Calculated properties

formula	system	functional	m(SiO₃) within the atomic spheres at t = 66.2 fs [Bohr magnetons]	m(SiO₃) within the atomic spheres at t = 78.61 fs [Bohr magnetons]	m(SiO₃) within the atomic spheres at t = 93.87 fs [Bohr magnetons]	m(SiO₃) within the atomic spheres at t = 110.17 fs [Bohr magnetons]
β-Si₃N₄(101̄0) surface, modified from bare by replacing 2 N with 3 O (3.0 nm⁻²)	recoil ejection of SiO3 from the surface, Si at z_top − 1.04 Å (z_top = highest atom), SiO₃ kicked as one unit along the outward normal with its shared ligands, bonded to the surface via 1 Si-N and 3 O-Si, A = 1.32 nm², T = 0 K, 27.13 eV recoil, single trajectory	r²SCAN molecular dynamics	0.88	0.86	1.14	1.22